Calculated properties

InMn<sub>2</sub>GaO<sub>6</sub> (R3) by HSE06 (remark: doubtful) => calculated widest gap in the density of states around E<sub>F</sub> 1.416 eV
Ga<sub>5</sub>AlNP<sub>5</sub> (Pm), Ga-site In (InGa) (site 4 of 5), 1 of 10 replaced by DD-PBE0 => calculated widest gap in the density of states around E<sub>F</sub> 0.832 eV, calculated HOMO-LUMO gap 0.832 eV
ordered Cd<sub>0.4</sub>Zn<sub>0.6</sub>S (C2), Zn-site Hg (HgZn) (site 2 of 2), 1 of 9 replaced by vdW-DF-cx => calculated widest gap in the density of states around E<sub>F</sub> 1.485 eV, calculated HOMO-LUMO gap 1.485 eV
Cd<sub>3</sub>HgZn<sub>2</sub>S<sub>6</sub> (P3m1) by HSE06 => calculated widest gap in the density of states around E<sub>F</sub> 1.832 eV, calculated HOMO-LUMO gap 1.832 eV
GdInO3 (P63cm), Ga substituting for In, 1 in 6 by HSE06 => calculated widest gap in the density of states around E<sub>F</sub> 3.547 eV, calculated HOMO-LUMO gap 3.547 eV, total magnetic moment per cell 42 μ_B, largest local magnetic moment (spin contribution) 6.939 μ_B
Ac<sub>2</sub>PH<sub>2</sub>Br (P-3m1), neutral vacancy on the Ac sublattice (VAc), supercell size: 24 atoms by HSE06 => calculated widest gap in the density of states around E<sub>F</sub> 1.989 eV, calculated HOMO-LUMO gap 0.000 eV
MgCdZnO3 (P63mc), neutral Zn interstitial, 48-atom cell by r2SCAN+D3(BJ) => calculated widest gap in the density of states around E<sub>F</sub> 0.321 eV, calculated HOMO-LUMO gap 0.000 eV
HgGeF<sub>6</sub> (R-3), neutral Ge-on-Hg antisite defect (GeHg), supercell size: 32 atoms by ωB97X => calculated widest gap in the density of states around E<sub>F</sub> 8.822 eV, calculated HOMO-LUMO gap 8.822 eV
tetragonal zinc orthotitanate, Zn-site Cu (CuZn) (6-fold site), 1 of 8 replaced by HSE06 => calculated widest gap in the density of states around E<sub>F</sub> 3.665 eV, calculated HOMO-LUMO gap 3.665 eV, total magnetic moment per cell 1 μ_B, largest local magnetic moment (spin contribution) 0.758 μ_B [measured: undoped Zn2TiO4 (cubic inverse spinel, Fd-3m): optical gap 3.56 eV (direct Tauc plot, phase assigned within multiphase powder, diffuse reflectance Tauc plot)]
Cd<sub>3</sub>Zn<sub>3</sub>S<sub>2</sub>Se<sub>4</sub> (Cm) by HSE06 => calculated widest gap in the density of states around E<sub>F</sub> 2.027 eV, calculated HOMO-LUMO gap 2.027 eV
Ag<sub>2</sub>GeSTe<sub>2</sub> (Cm) by HSE06 => calculated widest gap in the density of states around E<sub>F</sub> 0.728 eV, calculated HOMO-LUMO gap 0.728 eV
ordered WS<sub>0.25</sub>Te<sub>1.75</sub> (Cm), Te-site Bi (BiTe) (site 2 of 7), 1 of 14 replaced by HSE06 => calculated widest gap in the density of states around E<sub>F</sub> 0.728 eV, calculated HOMO-LUMO gap 0.000 eV